First-principles data

Within r2SCAN+U, Cu2 O2 Sr1 (I4$_{1}$/amd) is found to have a bulk elastic modulus of 84 GPa.